Calculated properties

L12 Ni₃Mn; WC; N(E) within ~0.2 eV of EF 1.129 states/eV per atom; near-EF spin polarization 11.57 %; largest on-site spin moment 3.083 μ_B [experimental value: ordered moment 3.2 μB (for Mn, ordered alloy)]
intermetallic Ti₂WNi (Fm-3m, cubic); LDA (VWN); N(E) within ~0.2 eV of EF 0.513 states/eV per atom; mean Fermi velocity ⟨vF⟩ 3.061 10⁵ m/s
Nb₃HfCN₃ (P4mm, tetragonal); MS1; N(E) within ~0.2 eV of EF 0.409 states/eV per atom
TiFeNiAl (F-43m); PBEsol+SOC; N(E) within ~0.2 eV of EF 0.788 states/eV per atom; largest on-site spin moment 0.347 μ_B; highest atom-resolved orbital moment mL in absolute value 0.007 μ_B
CaCo2As2 (P-3m1); SCAN; N(E) within ~0.2 eV of EF 0.782 states/eV per atom
intermetallic SrYAl₄ (F-43m, cubic), biaxially strained by +1% in the (110) plane; OFR2; N(E) within ~0.2 eV of EF 0.570 states/eV per atom; E_strain 1.635 meV per atom; half-trace of the in-plane stress tensor (compression negative) 1.405 GPa
Sc2AgSn (Fm-3m); LDA; N(E) within ~0.2 eV of EF 1.103 states/eV per atom; mean Fermi velocity ⟨vF⟩ 1.888 10⁵ m/s; isotropic shear modulus μ (Hill approximation) 30.46 GPa; E_VRH 82.54 GPa; elastic tensor component C11 109.2 GPa; elastic tensor component C12 87.66 GPa
calcium aluminum nitride (Ca₃AlN₃) (P4/mmm, tetragonal), under uniaxial strain of -1% in the [001] direction; r²SCAN; N(E) within ~0.2 eV of EF 0.249 states/eV per atom; E_strain 0.630 meV per atom; uniaxial stress (+ tensile, − compressive) -1.285 GPa
fcc iridium, +1.6% (111) biaxial strain, out-of-plane dimension fixed; HSE; N(E) within ~0.2 eV of EF 0.751 states/eV per atom; mean Fermi velocity ⟨vF⟩ 9.202 10⁵ m/s
Pr₂Cu₂GeSn (P-6m2, hexagonal); r²SCAN; N(E) within ~0.2 eV of EF 1.962 states/eV per atom; near-EF spin polarization 87.66 %; largest on-site spin moment 2.253 μ_B
francium platinum fluoride (FrPtF₆) (R-3m, rhombohedral); GGA-PBEsol; N(E) within ~0.2 eV of EF 1.643 states/eV per atom; isotropic shear modulus μ (Hill approximation) 3.49 GPa; E_VRH 9.38 GPa; elastic tensor component C11 15.64 GPa; elastic tensor component C12 6.85 GPa; elastic tensor component C13 7.27 GPa
Si₂CGe (Fmm2, orthorhombic), under uniaxial strain of -1.6% in the [001] direction; SCAN+rVV10; N(E) within ~0.2 eV of EF 0.031 states/eV per atom; E_strain 2.345 meV per atom; uniaxial stress (+ tensile, − compressive) -2.869 GPa
intermetallic HfTiMoNi (P4mm, tetragonal); r²SCAN; N(E) within ~0.2 eV of EF 0.823 states/eV per atom; mean Fermi velocity ⟨vF⟩ 3.542 10⁵ m/s
WFe5 (P-62m), on the lattice of WNi5; r²SCAN; N(E) within ~0.2 eV of EF 1.051 states/eV per atom; near-EF spin polarization -38.73 %; largest on-site spin moment 2.346 μ_B
intermetallic CaLaPdZn₂ (Imm2, orthorhombic), biaxially strained by +1.2% in the (100) plane; r2SCAN+SOC; N(E) within ~0.2 eV of EF 0.660 states/eV per atom; E_strain 1.980 meV per atom; half-trace of the in-plane stress tensor (compression negative) 1.133 GPa
intermetallic ZrAuCuZn (F-43m, cubic); r²SCAN; N(E) within ~0.2 eV of EF 0.339 states/eV per atom; mean Fermi velocity ⟨vF⟩ 5.741 10⁵ m/s; isotropically averaged Drude plasma energy 4.259 eV; ⟨ρλ⟩ (orientational average) 16.23 10⁻¹⁶ Ω m²
Hf2Ge (I4/mcm); r2SCAN+SOC; N(E) within ~0.2 eV of EF 0.327 states/eV per atom
niobium sulfide (Nb₂S₅) (C2/m, monoclinic); r²SCAN; N(E) within ~0.2 eV of EF 0.043 states/eV per atom
intermetallic MgIr₃ (Imm2, orthorhombic), at 6 gigapascals; GGA-PBEsol; N(E) within ~0.2 eV of EF 0.451 states/eV per atom; mean Fermi velocity ⟨vF⟩ 5.693 10⁵ m/s
intermetallic MnFe₂Ga (Fm-3m, cubic); PBEsol+SOC (remark: not the ground state); N(E) within ~0.2 eV of EF 0.428 states/eV per atom; largest on-site spin moment 2.339 μ_B; highest atom-resolved orbital moment mL in absolute value 0.009 μ_B
A15 Mo₃Ir, under uniaxial strain of +2% in the [111] direction; LDA; N(E) within ~0.2 eV of EF 1.160 states/eV per atom
intermetallic RuCu₂Al (F-43m, cubic); GGA-PBEsol; N(E) within ~0.2 eV of EF 0.381 states/eV per atom; mean Fermi velocity ⟨vF⟩ 4.943 10⁵ m/s
Mo₂Si₃C₅ (R3m, rhombohedral), under uniaxial strain of -0.5% in the [0001] direction; optB88-vdW; N(E) within ~0.2 eV of EF 0.336 states/eV per atom
intermetallic BaZnGa (Imm2, orthorhombic), lattice parameters set to SrZnGa values; HSE; N(E) within ~0.2 eV of EF 0.369 states/eV per atom
Pb₃GeSn₂ (P3m1, trigonal); LDA; N(E) within ~0.2 eV of EF 0.185 states/eV per atom
intermetallic MoCu₃ (Pmmn, orthorhombic); r²SCAN; N(E) within ~0.2 eV of EF 0.801 states/eV per atom
HfAl2Mn3 (P4/mmm), +1.8% shear strain between [100] and [001]; r²SCAN; N(E) within ~0.2 eV of EF 0.621 states/eV per atom; near-EF spin polarization -31.72 %; largest on-site spin moment 3.464 μ_B; E_strain 1.692 meV per atom; σ_shear 1.976 GPa
molybdenum phosphide (Mo₂P₃) (P-6m2, hexagonal); LAK; N(E) within ~0.2 eV of EF 0.177 states/eV per atom
V3Mn (P4/mmm); LDA+SOC; N(E) within ~0.2 eV of EF 0.794 states/eV per atom; mean Fermi velocity ⟨vF⟩ 4.591 10⁵ m/s
intermetallic TiNbZn₂ (P4/mmm, tetragonal), under uniaxial strain of -2% in the [100] direction; HSE; N(E) within ~0.2 eV of EF 0.487 states/eV per atom; mean Fermi velocity ⟨vF⟩ 5.050 10⁵ m/s; E_strain 2.556 meV per atom; uniaxial stress (+ tensile, − compressive) -2.608 GPa
BaGeP (P-6m2); GGA-PBEsol; N(E) within ~0.2 eV of EF 0.486 states/eV per atom; mean Fermi velocity ⟨vF⟩ 6.209 10⁵ m/s; isotropically averaged Drude plasma energy 4.815 eV; intraband plasma energy for polarisation parallel to the basal plane 5.345 eV; ħω_p,c 3.523 eV; ⟨ρλ⟩ (orientational average) 16.13 10⁻¹⁶ Ω m²
MgVGe (P4/nmm), at 2 GPa; vdW-DF3-opt1; N(E) within ~0.2 eV of EF 0.519 states/eV per atom